Simulation summary

We ran r2SCAN meta-GGA on Pt2Ra2SiP [P2_1, #4] and found that its ρ is 9.30 g cm⁻³, its cohesion energy is 4.71 eV atom⁻¹ and its Fermi-level density of states is 0.431 per eV per atom.